Simulation summary

[r²SCAN+rVV10] C2H6N2S (No. 2): rate of change of the band gap with pressure = -108 meV/GPa, computed change in band gap per unit volumetric strain = 1.24 eV, computed slope of the minimum direct gap vs. ln(V/V_0) = 0.70 eV, bulk modulus = 11.4 GPa